Calculated properties

TiSi (010) (space group Cmmm), 8.3 Å thick film by DFT (PBE) => density of states within about 0.2 eV of the Fermi level 0.838 states/eV per atom
NaYS₂ (space group R3̄m), neutral V_Y center, calculated in a cell of 28 atoms by r2SCAN meta-GGA (remark: doubtful) => net spin moment of the cell 3.001 μB
InGaS3 (space group Cm), (010) surface, 3.8 Å film by DFT (PBE) => ionization potential 6.20 eV
Hf₄CN₃ (space group Cmmm), B_N center (site 1 of 2), dopant: B, 8.33% by DFT-LDA => density of states within about 0.4 eV of the Fermi level 0.236 states/eV per atom
Ga₃B₄As₇ (space group Cm), neutral V_As center (site 5 of 7), calculated in a cell of 42 atoms by DFT-LDA => calculated gap between filled and empty levels 0.000 eV
α-AgF₂, isolated sheet, 1 monolayer by PBEsol+D3(BJ) => work function 7.03 eV
VPtNi (010) (space group Imm2), 5.5 Å thick film by DFT (PBE) => density of states within about 0.2 eV of the Fermi level 1.714 states/eV per atom
Cu₃Al (100) (space group Pmmn), 4.2 Å thick film by PBEsol+D3(BJ) => work function 4.72 eV
Pb2Sn2Se3S (space group I4/mmm) by PET-OMAD-S (machine-learned potential) => shear modulus (Hill average) 23.04 GPa, Young's modulus (Hill average) 60.04 GPa, highest zone-centre vibration of the computed cell 143.8 cm⁻¹, Poisson's ratio (Hill average) 0.303, longitudinal speed of sound in a polycrystal 3.376 km/s, transverse speed of sound in a polycrystal 1.796 km/s
CsBi2 (space group Fd-3m), Pb substituting for Bi, 1 in 16 by DFT-LDA (remark: doubtful: it includes the strain energy of another functional's geometry) => substitution energy 0.11 eV
Ag2ClBr (space group R-3m), under -1.5% of biaxial strain in the (0001) plane ({111} on the underlying cubic axes) by DFT (PBE) => calculated widest gap near the Fermi level 0.762 eV, calculated gap between filled and empty levels 0.762 eV
In2PAs (space group R-3m), (11-20) surface, 3.9 Å film by MS2 => density of states within about 0.2 eV of the Fermi level 0.255 states/eV per atom
InAlSb₂ (space group P3m1) by HSE06@PBE => calculated band gap 0.99 eV
Li₃Ag (space group Fm3̄m) by r2SCAN meta-GGA => density of states within about 0.2 eV of the Fermi level 0.341 states/eV per atom, mean Fermi velocity 8.234 10⁵ m/s
In2GaP2Bi (space group P3m1), under -1% of biaxial strain in the (0001) plane (on the ordered crystal's own axes) by rSCAN => density of states within about 0.4 eV of the Fermi level 0.036 states/eV per atom
VNiSi (space group F4̄3m) by MACE-MPA-0 (machine-learned potential) => shear modulus (Hill average) 61.03 GPa, Young's modulus (Hill average) 163.3 GPa, elastic constant C11 228.8 GPa, elastic constant C12 136.9 GPa, elastic constant C44 73.82 GPa, Poisson's ratio (Hill average) 0.338